DFT results

As measured, bulk GeO2 (rutile, P42/mnm) has a band gap of 4.68 eV. LDA gives a (010) slab of GeO2 (germanium(IV) oxide) [Cc, no. 9] (slab thickness = 13.4 Å) (remark: doubtful: the cells may differ in a second way, such as a distortion that only some of them made, so their differences needn't come from the stated change) a theoretical bandgap energy of 2.29 eV. GGA-PBEsol predicts that a (110) film of Hf5RuRh4 (about 9 Å thick, with Ni for the outermost Rh) has a theoretical bandgap energy of 0.00 eV. GGA-PBEsol predicts that a neutral Mg-on-Pt antisite (next to 8 Mg and 6 Pt) in Mg5IrPt4 [P4/mmm] (40-atom cell, from the pure elements) has a formation energy of 1.48 eV. r²SCAN gives v_{Sb} (q = 0) (site 4 of 4) in ordered In0.625Ga0.375As0.5Sb0.5 [P1, no. 1] (32-atom supercell) a theoretical E_LUMO − E_HOMO of 0.000 eV. GGA-PBEsol gives Hg_{In} in CoNi2InSb (cobalt nickel indium antimonide) [P-6m2, no. 187] (sublattice concentration 1/6) a lattice constant a of 4.126 angstrom, a lattice parameter c of 5.124 angstrom, a ⟨d_NN⟩ (dopant site, 8-fold coordination) of 2.697 angstrom and a ΔV/V (per-atom volumes) of 0.132 %. SG4 gives the intermetallic Ti6MoCo5(010) surface [Cmmm, no. 65] (slab thickness = 6.3 Å) an electron work function of 4.18 eV. PBEsol+DMFT predicts that Mg4MnSTe4 [I-4] has a long-time d-shell moment in the paramagnet (maximum over sites) of 4.792 μB and a largest instantaneous d-shell magnetic moment of 4.814 μB. HSE06 gives ordered CsCuS0.5Se0.5 [Amm2, no. 38] a theoretical direct gap E_g,dir of 2.763 eV. LDA gives Sb_{Ge} (site 2 of 2) in ordered Sn0.25Ge0.125Si0.625 [P3m1, no. 156] (sublattice concentration 1/6) a theoretical E_LUMO − E_HOMO of 0.000 eV. r²SCAN gives Ba3NiRu2Ir3Sb2As4 [P1, no. 1] an avg. distance from Sb to its 4 NNs of 2.587 angstrom. GGA-PBEsol gives v_{Ni} (q = 0) (next to 10 Ni and 2 Zn) in intermetallic Ni7Zn [Fm-3m, no. 225] (32-atom supercell) an average nearest-neighbor outward relaxation at the defect site of -0.023 angstrom and a maximum change in position of a host atom of 0.080 angstrom. r2SCAN+SOC predicts that Pb_{Sn} in ordered Si0.5Ge0.375Sn0.125 [C2, no. 5] (sublattice concentration 1/6) has a substitution energy of 0.69 eV. Measurements on bulk PtCu3 (ordered L1_2, Pm-3m) find a band gap of 0 eV (metallic, no gap). GGA-PBEsol gives the (311) surface of PtCu3 [Pm-3m] (4.4 Å film) a theoretical bandgap energy of 0.00 eV. WC predicts that Pt_{Pd} in Pd3Te8 (palladium telluride) [R-3, no. 148] (sublattice concentration 1/9) (remark: doubtful: it includes the strain energy of another functional's geometry) has a substitution energy of 0.10 eV. r²SCAN predicts that the (100) surface of Co3Cu4 [I4mm] (6.2 Å film) has a mean nearest-neighbor separation of 2.403 angstrom, a slab thickness d between the centres of the outermost atoms of 4.921 angstrom and a min. internuclear distance of 2.274 angstrom. r2SCAN+SOC predicts that the intermetallic Ta2WMo2(010) surface [Fmm2, no. 42] (slab thickness = 4.6 Å) has a surface energy σ of 2.91 J/m². HSE06 predicts that the ordered Hg0.75Zn0.25Te(100) surface [I-42m, no. 121] (slab thickness = 16.0 Å) has an ionization energy of 5.52 eV. r²SCAN predicts that the intermetallic BaPt4Al4(001) surface [I4/m, no. 87] (slab thickness = 9.2 Å) has a surface energy σ of 1.20 J/m². LDA predicts that the intermetallic BaCuBi(11-20) surface [P-6m2, no. 187] (slab thickness = 11.6 Å) has a density of electronic states g(E) within roughly 0.2 eV on either side of the Fermi level of 0.179 states/eV per atom. HISS gives the intermetallic Mg3TiNi4(110) surface [P4/mmm, no. 123] (slab thickness = 10.5 Å) (remark: doubtful: it includes the strain energy of another functional's geometry) a surface energy σ of 1.50 J/m². HSE06 predicts that Ba substituting for Cs in CsAgCl3 [I4/mmm] (1 in 6) (remark: doubtful: a missing or small moment may come from starting with too little spin, or none) has a substitution energy of -3.03 eV. r²SCAN gives v_{Au} (q = 0) in intermetallic AuZn [P213, no. 198] (Zn-rich case, periodic cell with 32 atoms) a formation energy of 0.47 eV. HSE06 predicts that the intermetallic CoCu3Al4(110) surface [P4/mmm, no. 123] (slab thickness = 10.3 Å) has a density of electronic states g(E) within roughly 0.2 eV on either side of the Fermi level of 0.226 states/eV per atom, a spin polarization P close to the Fermi level of -2.39 % and a largest local magnetic moment (spin contribution) of 1.645 μB. r²SCAN predicts that Na_{Mg} (site 1 of 2) in CsMgH3 (cesium magnesium hydride) [R-3m, no. 166] (with 16.7% sodium) has a lattice constant a of 6.227 angstrom, a lattice parameter c of 22.89 angstrom, a ⟨d_NN⟩ (dopant site, 6-fold coordination) of 2.256 angstrom and a ΔV/V (per-atom volumes) of 2.995 %.